Computed values

Task: estimate the LDA result for phosphorus-site selenium (Se$_{P}$) in NaCl-type PSc (substitution level 1/27).
Answer: electronic density of states near the Fermi level (within about 0.4 eV) 0.150 states/eV per atom

Q: What does BEEF-vdW give for the monoclinic As$_{2}$In$_{5}$NP$_{2}$ (010) surface (Cm) (film 8.2 angstroms in thickness)?
A: The ionization potential is 5.34 eV.

Task: estimate the HISS result for Ir8Rh (I4/mmm).
Answer: calculated band gap 0.00 eV

Q: What does LAK give for monoclinic Br$_{3}$ClFrK$_{2}$Rb (Pm) (remark: doubtful: it includes the strain energy of another functional's geometry)?
A: The heat of formation is -2.13 eV per atom.

Q: What does r2SCAN give for rhodium-site iridium (Ir$_{Rh}$) in tetragonal Pt$_{3}$Rh (I4/mmm) (substitution level 1/8)?
A: The substitutional energy is 0.33 eV.

Q: What does PET-OMat-S (machine-learned potential) give for the (110) face of IrCrTi2 (Fm-3m) (8.6 Å film)?
A: The surface formation energy is 2.25 J m⁻².

Task: estimate the r2SCAN result for monoclinic MoN$_{2}$Ti$_{3}$ (C2/m).
Answer: electronic density of states near the Fermi level (within about 0.4 eV) 0.552 states/eV per atom

Q: What does HSE06 give for titanium-site calcium (Ca$_{Ti}$) in ramsdellite O$_{2}$Ti (Pnma) (doped with 25% calcium)?
A: The calculated HOMO-LUMO energy gap ΔE$_{HL}$ is 1.873 eV, the net spin magnetisation per cell is 2 μB and the highest spin magnetic moment among all atomic sites is 0.946 μB.

Task: estimate the LDA result for tetragonal CdHg$_{2}$S$_{4}$Sn (I$\bar{4}$).
Answer: calculated band gap 0.95 eV

Task: estimate the PET-OMAD-S (machine-learned potential) result for silver-site zinc (Zn$_{Ag}$) (site 1 of 2) in tetragonal Ag$_{2}$BeSiTe$_{4}$ (I$\bar{4}$) (substitution level 1/16).
Answer: substitutional energy -0.26 eV

Task: estimate the HSE06 result for Y substituting for Sc (next to 1 Ga, 3 Ni, 4 Rh and 6 Sc) in Sc4Rh2NiGa (R-3m) (1 in 16).
Answer: electronic density of states near the Fermi level (within about 0.4 eV) 0.448 states/eV per atom

Task: estimate the r2SCAN result for Zn substituting for Pd in La6Rh4Pd (I-42m) (1 in 4).
Answer: electronic density of states near the Fermi level (within about 0.4 eV) 0.646 states/eV per atom

Q: What does BEEF-vdW give for Mg6Cd9Bi2Se13 (P1) (close pair) (remark: doubtful: it includes the strain energy of another functional's geometry)?
A: The pair interaction energy E$_{int}$ (negative values indicate attraction) is -0.831 eV.

Task: estimate the vdW-DF2 result for hexagonal FeHf$_{2}$Mn$_{3}$ (P6$_{3}$/mmc).
Answer: magnetic moment per atom 0.87 μ_B/atom

Q: What does r2SCAN give for oxygen-site nitrogen (N$_{O}$) (3-fold site) in orthorhombic Cu$_{2}$O$_{3}$Sr (Cmmm) (substitution level 1/18)?
A: The electronic density of states near the Fermi level (within about 0.4 eV) is 0.323 states/eV per atom.

Task: estimate the PBEsol result for the orthorhombic CdPbSnTe$_{3}$ (100) surface (Imm2) (film 8.8 angstroms in thickness) (remark: doubtful: the gap is so narrow that the bands may be crossed or inverted).
Answer: calculated band gap 0.04 eV

Task: estimate the PBEsol result for the tetragonal Nb$_{8}$W (110) surface (I4/mmm) (film 6.9 angstroms in thickness).
Answer: work function Φ 4.68 eV

Task: estimate the HSE06+D3(BJ) result for a nanosheet of monoclinic CGe (P2/m) (1L).
Answer: calculated lowest direct band-gap energy E$_{dir}$ 1.578 eV

Task: estimate the HSE06 result for Sn substituting for As (site 3 of 3) in Ga2AlAs3 (Cc) (1 in 24) (remark: doubtful: it includes the strain energy of another functional's geometry).
Answer: substitutional energy 2.32 eV

Task: estimate the MEAM (force field) result for rhombohedral CoFe$_{2}$Mn$_{2}$ (R3m).
Answer: elastic tensor component C$_{44}$ 37.78 GPa, VRH Poisson's ratio 0.368, aggregate compressional wave velocity V$_{P}$ 5.394 km s⁻¹, polycrystalline transverse sound velocity 2.466 km s⁻¹ and Debye temperature Θ$_{D}$ from the average sound velocity 362.9 K

Task: estimate the PBEsol+D3 result for orthorhombic BBaF$_{5}$ (Pmn2$_{1}$).
Answer: calculated lowest direct band-gap energy E$_{dir}$ 7.689 eV

Task: estimate the MACE-MPA-0 (machine-learned potential) result for rhombohedral ordered ScP$_{0.5}$As$_{0.5}$ (R$\bar{3}$m).
Answer: heat of formation -1.44 eV per atom

Q: What does r2SCAN give for copper-site cobalt (Co$_{Cu}$) in trigonal CuRh$_{2}$ (P$\bar{3}$m1) (substitution level 1/9)?
A: The a-axis length is 2.665 angstrom, the unit cell dimension c is 6.413 angstrom, the average nearest-neighbor distance at the 12-coordinate dopant site is 2.637 angstrom and the change in average atomic volume is 0.051 %.

Q: What does r2SCAN give for the hexagonal Hg$_{2}$U (10$\bar{1}$0) surface (P6/mmm) (film 17.6 angstroms in thickness)?
A: The magnetic moment per atom is 1.22 μ_B/atom.

Task: estimate the r2SCAN result for the hexagonal Al$_{2}$CuPtTi$_{2}$ (11$\bar{2}$0) surface (P$\bar{6}$m2) (film 8.7 angstroms in thickness).
Answer: nearest-neighbor distance averaged over all atoms 2.567 angstrom, slab thickness d between the centres of the outermost atoms 7.007 angstrom and shortest nearest-neighbor distance 2.432 angstrom

Task: estimate the TPSSh result for Sb substituting for V in HfV2O6 (C2/m) (1 in 6) (remark: doubtful).
Answer: calculated maximum gap around the Fermi energy 1.380 eV

Q: What does SCAN give for Rh3CoAl4 (P4/mmm)?
A: The electronic density of states near the Fermi level (within about 0.4 eV) is 0.251 states/eV per atom, the spin polarization near the Fermi level is 25.44 % and the highest spin magnetic moment among all atomic sites is 0.754 μB.

Q: What does rVV10 give for a neutral hafnium interstitial (Hf$_{i}$) in trigonal Hf$_{3}$S$_{10}$TaV (P3m1) (supercell of 45 atoms)?
A: The electronic density of states near the Fermi level (within about 0.4 eV) is 0.457 states/eV per atom, the spin polarization near the Fermi level is 33.19 % and the highest spin magnetic moment among all atomic sites is 1.195 μB.

Task: estimate the r²SCAN+D3(BJ)-ATM result for zirconium-site sodium (Na$_{Zr}$) (8-fold site) in tetragonal GeO$_{8}$Zr$_{3}$ (I$\bar{4}$2m) (substitution level 1/6).
Answer: substitutional energy 12.58 eV

Task: estimate the PBEsol result for yttrium-site tantalum (Ta$_{Y}$) in tetragonal AuOY (P4/nmm) (substitution level 1/8).
Answer: substitutional energy 2.89 eV

Task: estimate the r2SCAN result for a neutral tin-site vacancy (V$_{Sn}$) in monoclinic OSn$_{2}$Sr$_{6}$ (P2$_{1}$/c) (supercell of 36 atoms).
Answer: mean radial displacement of the defect's first coordination shell (positive outward) 0.041 angstrom and maximum displacement of a host atom from its unrelaxed position 0.284 angstrom

Task: estimate the HSE06 result for the trigonal BaF$_{6}$V$_{2}$ (11$\bar{2}$0) surface (P$\bar{3}$1m) (film 5.5 angstroms in thickness) (remark: not the ground state).
Answer: nearest-neighbor distance averaged over all atoms 2.063 angstrom, slab thickness d between the centres of the outermost atoms 4.420 angstrom and shortest nearest-neighbor distance 1.962 angstrom